DFT results

rev-vdW-DF2 predicts that the (110) surface of zinc-blende InSb (space group F-43m) (13.8 Å film) has an electron affinity (EA) of 4.27 eV. As measured, it has an electron affinity of 4.59 eV (single crystal, (110) face, photoelectric threshold minus gap).

PBE gives a thin film exposing the (0001) face of Li (t ≈ 10 Å, outermost Li atoms replaced with Au) a vacuum work function of 4.59 eV.

optB88-vdW gives the (001) face of ZrGeO₄ (space group No. 88) (t_film = 5.3 Å) (remark: doubtful: it includes the strain energy of another functional's geometry) a surface energy per unit area of 1.22 J/m^2.

r2SCAN gives a Se atom occupying a Br lattice site in CdSbS₂Br (space group No. 12) (with 16.7% selenium) an a-axis length of 13.03 Å, a length of lattice vector b of 3.921 Å, a cell length c of 9.892 Å, an average bond length at the dopant site (2 nearest neighbors) of 2.652 Å and an atomic volume change ΔΩ/Ω0 of -0.025 %.

PET-OMAD-S (machine-learned potential) predicts that a neutral Mg-on-Zn antisite (site 1 of 2) in MgCdZn2S4 (space group Pm) (32-atom cell, from the pure elements) has a formation enthalpy of -1.17 eV.

PBEsol+U gives the (110) face of rutile TiO₂ (space group No. 136) (t_film = 6.5 Å) an electron affinity (EA) of 4.73 eV. In experiments on TiO2 (rutile, P42/mnm), the electron affinity is 3.9 eV (approximate).

LDA predicts that a sheet of TiSn2S4Se2 (space group Cm) (2 layers) has a cleaving energy of 0.23 J/m^2.

MACE-MPA-0 (machine-learned potential) predicts that a Pb atom occupying a Sc lattice site in magnesium scandium sulfide (MgSc₂S₄) (space group No. 141) (1 in every 8 substituted) has a substitution energy E_sub of 4.45 eV.

PBE gives sodium silver cobalt oxide (NaAgCo₂O₄) (space group No. 12) a cell volume per atom of 10.3 Å³/atom.

rev-vdW-DF2 predicts that a neutral Hf-site vacancy in a sheet of ordered Hf₀.₅Ti₀.₅Te₂ (36-atom supercell, referenced to the pure elements) (remark: doubtful: it includes the strain energy of another functional's geometry) has a formation enthalpy of 3.88 eV.

PBE gives an Au atom occupying a W lattice site in ordered Mo₀.₈₇₅W₀.₁₂₅ (space group No. 229) (1 in every 4 substituted) (remark: doubtful: the average over energy may be far from the value at the Fermi level itself, and can even change the other way) a DOS within ~0.4 eV of EF of 0.678 states/eV per atom.

WC predicts that NiCu intermetallic (space group No. 129) has an electronic DOS g(EF) of 1.296 states/eV per atom, a mean carrier speed at the Fermi energy of 2.256 10⁵ m/s, a spin polarisation near the Fermi level of -63.94 % and a maximum local spin moment of 0.376 Bohr magnetons.

PBE gives a Bi atom occupying a Hf lattice site (site 2 of 4) in TiHf₄C₂N₃ (space group No. 8) (1 in every 12 substituted) a DOS within ~0.4 eV of EF of 0.272 states/eV per atom.

PBEsol predicts that a neutral B vacancy in a sheet of Al2BN3 (24-atom cell) has a calculated widest DOS gap near the Fermi level EF of 2.089 eV and a calculated energy separation between the highest filled and lowest empty states of 0.000 eV.

LAK gives an O atom occupying a N lattice site in NbTaCN (space group No. 156) (with 11.1% oxygen) a DOS within ~0.4 eV of EF of 0.469 states/eV per atom.

PBE gives the (001) face of platinum cobalt silicide (PtCo₂Si₆) (space group No. 71) (t_film = 17.1 Å) a vacuum work function of 4.87 eV.

PBE gives the (010) face of Zn₃STe₂ (space group No. 8) (t_film = 18.9 Å) an avg. NN distance rNN of 2.471 Å, a film thickness t from the outermost nuclear positions of 17.79 Å and a min. internuclear distance of 2.307 Å.

r2SCAN predicts that the (010) face of Ni₂AuAg intermetallic (space group No. 12) (t_film = 8.3 Å) has a magnetic moment of 0.32 μ_B/atom.

MACE-MPA-0 (machine-learned potential) gives the (001) surface of wolframite-type ScNbO4 (space group P2/c) (5.1 Å film) a surface energy per unit area of 1.00 J/m^2.

LDA gives C substituting for P (site 4 of 5) in TaWMo3P5 (space group P3m1) (1 in 20) a substitution energy E_sub of 2.08 eV.

PBE gives the (101̄0) face of magnesium zinc oxide (Mg₂ZnO₃) (space group No. 164) (t_film = 5.2 Å) an electron affinity (EA) of 4.12 eV.

r²SCAN+rVV10 gives Sc2AlInN4 (space group Pmm2) (remark: doubtful) a reciprocal of the direction-averaged inverse hole effective mass of 0.580 m₀.

PET-OMat-S (machine-learned potential) gives Nb4C3N2 (space group C2/m) a bulk modulus of 149 GPa.

r2SCAN gives a neutral Al vacancy (site 4 of 4) in Ti2WAl9 (space group P4/mmm) (24-atom cell) a DOS within ~0.4 eV of EF of 0.551 states/eV per atom.